Computed values

PET-OMAD-S (machine-learned potential) run on As2 Ga5 P2 Sb1 [Cm] finished: transverse acoustic velocity vT in polycrystalline form = 2.724 km/s, Debye temperature ΘD from the average sound velocity = 318.9 K
r2SCAN+SOC run on L12 Pt3Sn [Pm-3m], (111) face, film 4.6 angstroms in thickness finished: E_vac − EF = 5.1 eV
PBEsol+DMFT run on Cr1 I1 Se1 [P21/m], freestanding sheet, 2 layers thick finished: maximum PM-phase persistent d-shell moment = 3.298 μ_B, instantaneous d-shell moment (maximum over sites) = 3.496 μ_B
HSE run on K2NiF4-type Ca2SiO4 finished: calculated largest gap near EF = 6.146 eV, calculated highest occupied to lowest unoccupied eigenvalue gap = 6.146 eV
GGA-PBEsol run on Ba1 Ir1 [P63/mmc], (10-10) face, film 11.3 angstroms in thickness (remark: doubtful: the cells may differ in a second way, such as a distortion that only some of them made, so their differences needn't come from the stated change) finished: E_vac − EF = 2.9 eV
GGA-PBEsol run on C5 Nb2 Ti3 [C2/m], (100) face, film 8.9 angstroms in thickness finished: E_vac − EF = 3.9 eV
r²SCAN run on Nb2 Pt1 S8 Ti1 [P3m1], substitutional W impurity at the Nb site (site 2 of 2), 1 of 8 replaced finished: density of states within about 0.4 eV of the Fermi energy = 0.345 states/eV per atom
LDA run on Cd1 Se2 Te3 Zn4 [Cm], neutral Zn vacancy (site 3 of 4), 30-atom host supercell finished: calculated largest gap near EF = 0.750 eV, calculated highest occupied to lowest unoccupied eigenvalue gap = 0.000 eV
r2SCAN+D3(BJ) run on Ba2 S4 Si1 [Ama2], substitutional Ge impurity at the Si site, 1 of 4 replaced finished: energy of substitution = 1.1 eV
LDA run on Cl7 Nb3 Te1 [P-3m1] finished: directional harmonic mean hole mass ⟨1/mh*⟩⁻¹ = 2.039 m0
r2SCAN+D3(BJ)-ATM run on β-CaB4O7, substitutional Sb impurity at the Ca site, 1 of 4 replaced finished: energy of substitution = 8.0 eV
r2SCAN-L run on C7 Nb3 Ta1 Ti3 [R3m], substitutional Cl impurity at the C site (site 5 of 7), 3.57% Cl doping (remark: doubtful: the average over energy may be far from the value at the Fermi level itself, and can even change the other way) finished: density of states within about 0.4 eV of the Fermi energy = 0.296 states/eV per atom